Simulation summary

According to r2SCAN, an O atom (bonded to 3 In and 1 Zn; 3.05 Å from the defect) at an O vacancy holding one H (charge +1; as H on metal; the missing O was bonded to 3 In and 1 Ga; nearest metals Ga at 1.9 Å, In at 2.3 Å, In at 2.4 Å, In at 2.5 Å and In at 3.0 Å) in amorphous InGaZnO4 of low density (5.53 g/cm³) (remark: not checked against measurements; a learned potential made the glass; without the cell's charged background, about 0.2 eV higher per unit of positive charge; with the core hole its sign may differ) has an initial-state oxygen 1s core-electron binding energy minus its mean value in the film without defects of 0.36 eV and a defect-induced initial-state shift in the O 1s binding energy of the same atom of 0.05 eV. At the r2SCAN level, an O atom (bonded to 1 In, 1 Ga and 1 Zn; 3.60 Å from the defect) at an O vacancy holding one H (charge -1; as H on metal; the missing O was bonded to 1 In, 1 Ga and 2 Zn; nearest metals Ga at 1.5 Å, In at 1.9 Å, Zn at 2.2 Å, In at 3.0 Å and In at 3.6 Å) in amorphous InGaZnO_x (In/Ga/Zn molar ratio 2/1/2) (remark: not checked against measurements; a learned potential made the glass; metals trap two of the electrons, and in HSE06 such forms are almost never as stable as charge +1; without the cell's charged background, about 0.2 eV higher per unit of positive charge; with the core hole its sign may differ) shows an initial-state oxygen 1s core-electron binding energy minus its mean value in the film without defects of -0.10 eV and a defect-induced initial-state shift in the O 1s binding energy of the same atom of -0.07 eV. According to r2SCAN, an O atom (bonded to 2 In and 2 Zn; 2.38 Å from the defect) at interstitial H (charge +1; as a hydroxyl; nearest metals Zn at 2.4 Å, Zn at 2.6 Å, Zn at 2.6 Å, In at 2.7 Å and Zn at 2.8 Å) in amorphous In-Zn oxide (In:Zn = 1:2) (remark: not checked against measurements; a learned potential made the glass; without the cell's charged background, about 0.2 eV higher per unit of positive charge; with the core hole its sign may differ) has an initial-state oxygen 1s core-electron binding energy minus its mean value in the film without defects of 0.24 eV and a defect-induced initial-state shift in the O 1s binding energy of the same atom of 0.11 eV. At the r2SCAN level, an O atom (bonded to 2 In and 1 Zn; to 2 In and 2 Zn without the defect; 2.92 Å from the defect) at an O vacancy holding two H (charge +2; as one H on metal and a hydroxyl; the missing O was bonded to 2 In and 1 Ga; nearest metals Ga at 1.7 Å, In at 2.1 Å, Zn at 3.2 Å, In at 3.3 Å and Zn at 3.4 Å) in amorphous In-Ga-Zn oxide (In:Ga:Zn = 5:1:6) (remark: not checked against measurements; a learned potential made the glass; without the cell's charged background, about 0.2 eV higher per unit of positive charge; with the core hole its sign may differ) shows an initial-state oxygen 1s core-electron binding energy minus its mean value in the film without defects of -0.03 eV and a defect-induced initial-state shift in the O 1s binding energy of the same atom of -0.38 eV.